crystal, symmetry, system, method, remark, result, experiment
O5Ta2, "Cmmm, no. 65", "(001) biaxial strain, ε = -1.2%", GGA-PBEsol, -, longest distance from Ta to its first shell of neighbours 2.169 Å; strain normal to the (001) plane 0.132 %, -
FeS, "F-43m, no. 216", -, PW91, -, net magnetic moment 0.3 μB per atom, -
BiSbSe3, "R3m, no. 160", -, LDA, -, lowest optical phonon at the zone centre (negative if imaginary) 52.73 cm⁻¹, -
BN, "Fmm2, no. 42", "(010) biaxial strain, ε = -1.5%", HSE06@PBE, -, calculated band gap 4.7 eV, unstrained BN (phase not stated): band gap = 6.0 eV (indirect)
GaInTe3, "C2/m, no. 12", -, GGA-PBEsol, -, volume 31 Å³ per atom, -
WMoSe4, P-6m2, -1.2% biaxial strain in the (0001) plane, GFN1-xTB (tight binding), -, volume 19 Å³ per atom, -
Ag7Li, "Fm-3m, no. 225", under +4.5% shear between [001] and [110], MACE-MPA-0 (machine-learned potential), -, energy relative to the unstrained cell 4.500 meV/atom; shear stress 1.803 GPa, -
As2Br2MnV, "Pm, no. 6", -, GGA-PBEsol, -, largest spin moment on one atom 2.946 μB, -
Cr3KO8, "C2/m, no. 12", uniaxial strain ∥ [001]: +1%, CHGNet 0.3.0 (machine-learned potential), -, "energy relative to the unstrained cell 0.127 meV/atom; uniaxial stress, positive in tension 0.284 GPa", -
InN2Sc, "C2, no. 5", -, LAK, -, mean electron effective mass 0.20 electron masses, -
AlTaP2Cl2, P2/m, -, GGA-PBEsol, -, density 5.152 g/cm³; mean distance to the nearest neighbour 2.335 Å; lattice constant a 5.307 Å; lattice constant b 3.328 Å; lattice constant c 6.512 Å; β of the conventional cell 107.2 °, -
BaFe2Te3, Cmcm, -, GGA-PBEsol, -, density of states within about 0.4 eV of the Fermi level 0.684 states/eV per atom; spin polarisation near the Fermi level -6.48 %; largest spin moment on one atom 2.952 μB, -
InN5Sc3Y, "R3m, no. 160", -, rVV10, -, calculated band gap 0.6 eV, -
O3PbSi, "Pm-3m, no. 221", "(111) biaxial strain, ε = -0.8%", PBE+SOC, -, calculated band gap 1.3 eV, -
LuFeAl2O6, R32, -, GGA-PBE, not the ground state, hole mass (harmonic mean over directions) 0.772 m_e; largest spin moment on one atom 3.948 μB, -
PtRhRu2, "P3m1, no. 156", -, MACE-MPA-0 (machine-learned potential), -, volume 14 Å³ per atom, -
β-AgBiSe2, -, "uniaxial ε_[11-20] = +3.6%, ε⊥ = 0", GGA-PBEsol, -, lowest optical phonon at the zone centre (negative if imaginary) 49.64 cm⁻¹, -
Ta2NbN3, Cm, -, GGA-PBEsol, -, volume 11 Å³ per atom, -
As2Ba2Mn3O2, "I-4m2, no. 119", uniaxial strain ∥ [110]: -2%, GGA-PBEsol, -, volume 18 Å³ per atom, -
C2SiTi, "P3m1, no. 156", "(0001) biaxial strain, ε = +3%", GGA-PBEsol, doubtful, mean electron effective mass 0.84 electron masses, -
Al2B6Ru, "R-3m, no. 166", -, GGA-PBEsol, -, volume 8 Å³ per atom, -
NbP2Ta, "Imm2, no. 44", -, LDA, -, bulk modulus 221 GPa, -
IO2SbTh2, "P4mm, no. 99", -, MACE-MPA-0 (machine-learned potential), -, lowest optical phonon at the zone centre (negative if imaginary) 88.06 cm⁻¹, -
SeSn2Te, -, "two-dimensional (2D) nanosheet, lattice fixed to that of Ge2SeTe", HSE03, -, calculated band gap 0.0 eV, -